Simulation summary

| crystal | space group | functional | energy of formation [eV/atom] |
|---|---|---|---|
| rhombohedral barium hexafluorohafnate (BaHfF₆) | R-3m, No. 166 | r2SCAN | -4.2 |
| trigonal ZnRh₃Sc₂ | P-3m1, No. 164 | r2SCAN | -0.9 |
| CaFe5As3 | P21/m | r2SCAN | -0.3 |
| KYI4 | C2/m | r²SCAN+rVV10 | -1.6 |
| monoclinic NiTa₂Si₂ | C2/m, No. 12 | r2SCAN | -0.7 |
| rhombohedral Mn₉Ta₂Sc | R-3m, No. 166 | r2SCAN | 0.0 |
| orthorhombic Al₃La₂ | Fdd2, No. 43 | r2SCAN | -0.4 |
| tetragonal ZnRh₉Ti₂ | P4/mmm, No. 123 | r2SCAN | -0.5 |
| rhombohedral K₂PbSe₂O₈ | R-3m, No. 166 | r2SCAN | -1.3 |
| tetragonal SnInAgBr₆ | P4₂nm, No. 102 | r²SCAN+rVV10 | -0.8 |
| tetragonal AuPd₂Y | P4/mmm, No. 123 | r2SCAN | -0.9 |
| monoclinic Zn₆CuRh₂ | C2/m, No. 12 | r2SCAN | -0.3 |
| MgMn2O4 | P1 | r²SCAN+U | -2.3 |
| tetragonal AgMg₁₄Sc | P4/mmm, No. 123 | r2SCAN | 0.0 |
| Ga3V8Mo4S24 | P1 | r2SCAN | -1.1 |
| rhombohedral Rb₂IBr | R-3m, No. 166 | r²SCAN+rVV10 | -1.8 |